Simulation summary

Compound & Space group & Case & Functional & Remark & Ballistic conductance relative to the clean film along the same crystal direction \\
\hline
tetragonal niobium arsenide (NbAs) & No. 109 & self-supporting film (orientation (112), thickness 0.68 nm), 6 atomic layers, unlike faces with the top one Nb-terminated, with 3.2 F atoms/nm² adsorbed in an ordered layer on the top face, 300 K, current along [1-10] & RPBE on rescaled r2SCAN geometries & not checked against measurements; functionals differ widely on its moments; very sensitive to the Fermi level; for the clean film: very sensitive to the Fermi level & 1.49 \\